DFT results

Calculations on Al(C2H5)3F on Al/Ru-terminated RuAl(110) with rev-vdW-DF2 (remark: a bond is so stretched that an adsorbate may be little more than its pieces; some starts fell apart, so it may be short-lived) yield a shortest Al-Ru distance (adsorbate Al, surface Ru) of 2.58 Å, a shortest Al(adsorbate)–Al(surface) bond length of 2.85 Å, a shortest C-Ru distance (adsorbate C, surface Ru) of 2.23 Å, a shortest H-Ru distance (adsorbate H, surface Ru) of 1.90 Å, a largest C-C bond length inside the adsorbate of 1.53 Å and an intramolecular C–H bond length of the adsorbed species of 1.15 Å.